DFT results

1. amorphous indium gallium zinc oxide with an atomic ratio of In:Ga:Zn = 4:1:1, In atom (with a share of the trapped electrons; neighbours O at 2.09, 2.18, 2.19 and 2.43 Å; nearest metal Zn at 2.64 Å; 1.78 Å from the defect) at an O vacancy holding one H (charge -1; as H on metal; the missing O was bonded to 2 In, 1 Ga and 1 Zn; nearest metals Zn at 1.8 Å, In at 1.8 Å, Zn at 2.5 Å, In at 2.7 Å and In at 3.5 Å): HSE06 ΔSCF on r2SCAN geometries (remark: not checked against measurements; a learned potential made the glass; it may ionize in a larger cell; metals trap two of the electrons, and in HSE06 such forms are almost never as stable as charge +1; without the cell's charged background, about 0.2 eV higher per unit of positive charge) ΔBE(In 3d) relative to the In mean in the defect-free film -0.60 eV
2. Mg and Si co-doped wurtzite AlN (16.7% and 16.7% of cation sites, respectively), stress-free, one quasi-random Al32Mg8Si8N48 cell, single domain: HSE (remark: not checked against measurements) stress-form piezoelectric constant (e33) 1.45 C/m2, stress-form piezoelectric constant (e31) -0.58 C/m2, stress-form piezoelectric constant (e15) -0.31 C/m2, clamped-film piezoelectric coefficient e31,f -1.03 C/m2
3. bare Mo(110) surface against an AlN(0001) surface with mixed NH2/NH3 termination, three NH2 for every NH3 on the top Al atoms, initial uptake of MoO2Cl2 after the inhibitor butylphosphonic acid (100 Pa; a full layer wherever it stays), precursor at 10 Pa: transition-state theory on r2SCAN+rVV10 (no better than guessing on published processes) (remark: this method missed its lab check on sticking probabilities; first steps on ideal surfaces, not a film's selectivity; the limits are for a further step that takes 1 s or no time; this approach missed its lab check on selectivity) lower bound on log10(r_uptake on Mo(110) / r_uptake on AlN) at 250 °C -21.7, upper estimate of log10 of the uptake rate on Mo(110) relative to AlN at 250 °C -18.4
4. LaCl3 (10-10) surface, reaction La(NH3)* + 3 Cl* → La vacancy + LaCl3(NH3)(g) at a top La atom (originally bonded to 8 Cl), 1.96 nm² cell: ωB97M-V//r2SCAN+rVV10 (remark: not checked against measurements) E_des of the etch product 5.41 eV
5. F impurity at the bcc Mo Σ9 (114)[1-10] symmetric tilt GB, interstitial, 4.75 solute atoms per nm²: LAK + Landauer transport (remark: the same calculation in r2SCAN missed its lab check on pure metals' clean boundaries) excess specific resistance relative to the clean boundary 0.404 fΩ m², specific resistance (resistance × area) 1.36 fΩ m², mean electron reflectance 61.7 %, Landauer conductance per unit area 0.4537 ×10¹⁵ S/m²
6. cubic FeAl (Pm-3m), slip by 1/2[1-11] on (110): r²SCAN Burgers vector magnitude of the slip 2.463 Å
7. monolayer Cl-terminated Si(111) (one Cl per top Si atom) after uptake of a further 6.9 Cl atoms per nm², reaction HCl(g) → Cl(surface) + 1/2 H2(g), 1.15 nm² cell: rev-vdW-DF2//r2SCAN+rVV10 (remark: r2SCAN+rVV10 missed its lab check on metals; a rebuilt layer, which a real surface needn't reach) mean differential reaction energy over the range from zero to this coverage -0.29 eV
8. trigonal Ta2N (P-3m1), randomly placed N vacancies, 3.0 per 100 lattice sites, or 9% of the N sites: GGA-PBEsol typical nearest-neighbour N–N separation 3.05 Å, typical nearest-neighbor distance from N to Ta 2.15 Å, typical nearest-neighbour Ta–Ta separation 2.94 Å